AuCu2Ag (space group P4/mmm, no. 123) by r2SCAN -> density of states within about 0.4 eV of the Fermi level 0.274 states/eV per atom
CaPdAl6 (space group P4/mmm, no. 123) by PBEsol -> density of states within about 0.4 eV of the Fermi level 0.286 states/eV per atom